Simulation summary

compound & system & functional & remark & Ta 4f7/2 binding energy (referenced to the Fermi level, calibrated to one measured line) [eV] & tantalum 4f7/2 core-electron binding energy shift (ΔCEBE) from the same level in the substrate [eV] \\
\hline
pristine tantalum (110) substrate & surface Ta atom (bonded to H and 10 Ta; level with the adsorbate-free surface's top heavy atom; one of 2 alike) beside the adsorbed product of the step OMe* → H2C=O* + H* (earlier: OMe is adsorbed alone), surface concentration Γ = 0.81 nm⁻² & PBEsol ΔSCF on r²SCAN+rVV10 geometries & the product may have lower forms & 21.99 & 0.42 \\